Simulation summary

According to PBEsol, Li$_2$AgAsSe$_2$S$_2$ in No. 42 (remark: doubtful) has an average electron effective mass of 0.43 m₀.
At the HSE06 level, the Se$_{Te}$ defect (6-fold site) in a sheet of GdTe$_3$ (1 of 24 replaced) (remark: doubtful) shows an electron work function of 4.90 eV.
According to WC, the (001) surface of NiCuAl in No. 63 (t$_{film}$ = 9.5 Å) (remark: doubtful: it includes the strain energy of another functional's geometry) has a surface energy γ of 2.03 J m⁻².
According to HSEsol, the (100) surface of Ta2Mo in C2/m (4.0 Å film) (remark: doubtful: it includes the strain energy of another functional's geometry) has a surface energy γ of 3.37 J m⁻².
According to HSE06, the (110) surface of Ti$_5$S$_4$ in No. 87 (t$_{film}$ = 6.6 Å) (remark: doubtful: it includes the strain energy of another functional's geometry) has a surface energy γ of 0.62 J m⁻².
According to HSE06, MgSn$_4$Te$_5$ in No. 166 (remark: doubtful: the gap is so narrow that the bands may be inverted) has an average electron effective mass of 0.13 m₀.
According to PBEsol, the Sb$_{Sn}$ defect in Pd$_5$SnP in No. 123 (1 of 4 replaced) has a ΔE$_{sub}$ of 0.65 eV.
At the LDA level, the Mn$_{Cr}$ defect in Na$_3$CrH$_6$ in No. 148 (1 of 7 replaced) shows a net spin magnetic moment per cell of 20 μ_B and a maximum local spin moment of 2.804 μ_B.